## In$_{4}$CuAg (I422, #97)
r²SCAN results
N(E) within ~0.4 eV of E$_{F}$: 0.384 states/eV per atom

## Sn$_{2}$AuCu$_{5}$ (Amm2, #38)
r²SCAN results
N(E) within ~0.4 eV of E$_{F}$: 0.259 states/eV per atom

## LiAc4HgGe2 (R-3m)
SCAN results
N(E) within ~0.4 eV of E$_{F}$: 0.803 states/eV per atom

## PbSi11 (P3m1), B substituting for Si (site 5 of 11), 1 in 44
GGA-PBE results
N(E) within ~0.4 eV of E$_{F}$: 0.060 states/eV per atom